DFT results

PBE+SOC gives a sheet of ordered GaSe0.5S0.5 (+3% in-plane biaxial strain) (remark: doubtful) a hole mass (harmonic mean over directions) of 2.411 m_e.
PET-OMat-S (machine-learned potential) gives IrNi7Si8 [Cm, no. 8] (pressure: 2 GPa) a volume of 12.3 Å³ per atom.